Calculated properties

freestanding Hf0.5Zr0.5O2 membrane with (211) faces and 5 cation layers, derived from the antipolar orthorhombic Pbca polymorph, (hkl) in the 10.0 × 5.2 × 5.1 Å cell setting, Hf/Zr ordered in alternate planes, in-plane εxx = εyy = +3%, no adsorbates
functional: one-shot HSE06 on r2SCAN+rVV10 orbitals and geometries
remark: not checked against measurements; it may have no barrier to the lower form; only metastable; the k-mesh can miss a band edge
E_vac − E_VBM at the surface with the higher E_vac: 7.77 eV
ionization energy of the surface with the lower vacuum level: 7.69 eV
EEA on the high-vacuum-level side of the film: 2.20 eV
electron affinity Eea of the termination with the lower vacuum energy: 2.12 eV
calculated energy band gap (counting any surface states): 5.57 eV

free-standing (112) slab of tetragonal (P42/nmc) HfO2 with 8 cation layers, planes indexed using lattice constants 3.6, 3.6, 5.2 Å, surface oxygen replaced by NH, 1 on each face of the 36 Å² cell
functional: r2SCAN+rVV10
remark: the same calculation in HSE06 missed its lab check; it may have no barrier to the lower form; sensitive to the arrangement of H; only metastable; the k-mesh can miss a band edge
ionization energy from the bulk VBM averaged over both surfaces: 6.52 eV